m-hafnia, pair made of zirconium on the hafnium site and an interstitial hydrogen atom (Zr_Hf–H_i), charge 0, spin 1/2, about C1 symmetry, nucleus: Hf with 7 O at 2.05 to 2.25 Å, 3.53 Å from the atom with the most spin
functional: PBEsol on HSE06 geometries
remark: hardly checked against measurements for such a metal; this charge is never the stable one; the isotropic part lacks core polarization
isotropic hyperfine coupling constant of ¹⁷⁷Hf: 10.8 MHz
axial part (A∥ − A_iso)/2 of the ¹⁷⁷Hf hyperfine tensor: -0.38 MHz